Computed values

| Formula | Space group | System | Theory | Electron affinity [eV] |
|---|---|---|---|---|
| CdKCl3 | Pnma | (001) facet, Cl termination above Cd, from the bulk band edges | HSE06 | 3.68 |
| AgNbO7Se2 | Cmcm | (100) facet, Se termination above O, from the bulk band edges | r²SCAN+rVV10 | 3.27 |
| Ga2Ba2SiO7 | P21 | (100) facet, half a layer of Ba termination above O, from the bulk band edges | r2SCAN | -1.12 |
| Ag3SbSe2S2 | C2 | (100) surface, ending in Ag over Se, from the bulk band edges | r²SCAN+rVV10 | 4.98 |